Compound	Symmetry	Case	Method	Result	expt.
AlCo3U2	R-3m	-	r2SCAN	density 12.87 g/cm³; energy above competing phases 83 meV/atom; cohesive energy 4.97 eV/atom; states at Fermi level 0.83 per eV per atom	AlCo3U2 (MgZn2 type, P63/mmc): density = 12.97 g/cm³ (X-ray density)
HfMg2V	P4/m	-	r2SCAN	density 5.74 g/cm³; energy above competing phases 107 meV/atom; cohesive energy 3.51 eV/atom; states at Fermi level 0.50 per eV per atom	-
Bi2O5Ti	P4mm	-	optB86b-vdW	density 7.21 g/cm³; energy above competing phases 165 meV/atom	-
VWSi2	P2/m	-	r2SCAN	density 8.83 g/cm³; energy above competing phases 49 meV/atom; cohesive energy 5.87 eV/atom; states at Fermi level 0.47 per eV per atom	-
NiS5Zn3	Pmn21	-	r2SCAN+rVV10	density 4.19 g/cm³; energy above competing phases 47 meV/atom; cohesive energy 3.57 eV/atom	-
Cu6NiSn	Pmmn	-	r2SCAN	density 9.16 g/cm³; energy above competing phases 32 meV/atom; cohesive energy 3.93 eV/atom; states at Fermi level 0.34 per eV per atom	-
BaCV	P4mm	-	r2SCAN	density 4.14 g/cm³; cohesive energy 5.11 eV/atom; states at Fermi level 0.527 per eV per atom	-
Sb2B9N9	P321	-	r2SCAN+rVV10	density 3.14 g/cm³; energy above competing phases 22 meV/atom; cohesive energy 6.52 eV/atom	-
B	R32	no spin	r2SCAN	density 2.40 g/cm³; cohesive energy 5.66 eV/atom; states at Fermi level 0.143 per eV per atom	B (phase not stated): density = 2.34 g/cm³ (at STP), cohesive energy = 135 kcal/mol, or 5.85 eV per atom (enthalpy of atomization)
AlFeGe2	R-3m	-	r2SCAN	density 5.61 g/cm³; energy above competing phases 105 meV/atom; cohesive energy 4.02 eV/atom; states at Fermi level 0.25 per eV per atom	-
O7V2W	P63/mmc	-	r2SCAN+U+rVV10	density 5.68 g/cm³; energy above competing phases 206 meV/atom; states at Fermi level 0.20 per eV per atom	O7V2W (monoclinic, C2): density = 5.41 g/cm³ (directly measured, not X-ray)
La4NiSb5	P-4m2	-	r2SCAN+rVV10	density 6.62 g/cm³; energy above competing phases 35 meV/atom; cohesive energy 4.82 eV/atom; states at Fermi level 0.29 per eV per atom	-